First-principles data

| Crystal | Symmetry | System | Functional | Remark | Result |
|---|---|---|---|---|---|
| a shorted capacitor of polar (Pca21) HfO2 (001) between W(110) electrodes | - | 8 cation planes thick, bcc W strained to fit the film, abrupt single-domain model, polarization counted from cubic fluorite, with 1/2 O added and 1/2 H added for each outermost cation at its top interface, polarized toward the top interface | TASK on r2SCAN+rVV10 geometries | not checked against measurements | shift of the top interface's electron barrier from the stoichiometric interface's -0.31 eV |
| amorphous In-Ga-Zn oxide (In:Ga:Zn = 2:1:2) | - | Zn atom (with a share of the trapped electrons; neighbours O at 1.95, 2.00 and 2.24 Å; nearest metal In at 2.56 Å; 4.37 Å from the defect) at interstitial H (charge -1; as a hydroxyl; nearest metals Zn at 2.4 Å, Zn at 2.5 Å, In at 2.7 Å, In at 2.9 Å and In at 3.0 Å) | HSE06 on r2SCAN geometries | such values missed their lab check; a learned potential made the glass; it may ionize in a larger cell; metals trap two of the electrons, and in HSE06 such forms are almost never as stable as charge +1; includes a lasting rearrangement of the glass | quadrupole coupling C_Q of ⁶⁷Zn 21.8 MHz; field-gradient asymmetry η 0.14 |
| gas-phase adduct of BBr$_{3}$ with CH$_{3}$SH preceding protonolysis to BBr$_{2}$SCH$_{3}$ and HBr | - | singlet | r2SCAN-D4//ωB97X-D3(BJ) | not checked against measurements | enthalpy at 298 K relative to the separated reactants -48.5 kJ/mol |
| zinc blende Si$_{0.5}$Ge$_{0.5}$ | No. 216 | V$_{\mathrm{Si}}$-B$_{\mathrm{Si}}$ pair, an ordered alloy, net spin 1 μB at charge 0 and 2 μB at charge -1 | r2SCAN meta-GGA | the spin is unsure; the carrier changes its orbital on the way; such barriers missed their lab check, and real ones can be far lower | Marcus capture barrier (electron capture at charge 0) 1.23 eV; Marcus capture barrier (hole capture at charge -1) 0.19 eV |